DFT results

* 6-layer WSe2 stacked AbA BcB CaC BcB CaC BcB from bottom to top, bottom-up stacking notation, uppercase anions: rev-vdW-DF2 (remark: not checked against measurements; sensitive to the choice of valence shells) interlayer binding energy per interface 22.50 meV Å⁻²
* parallel bilayer MoS2 on the sliding pathway with initial state AbA BcB and final state AbA CaC, ε_biaxial = -4%, registry given bottom first, anions in caps: rev-vdW-DF2 (remark: not checked against measurements; this method probably binds layers somewhat too strongly) interlayer binding energy per unit area 23.09 meV Å⁻², potential energy barrier for sliding one layer over the other 13.51 meV per unit cell, lateral sliding barrier divided by the in-plane cell area 1.691 meV Å⁻²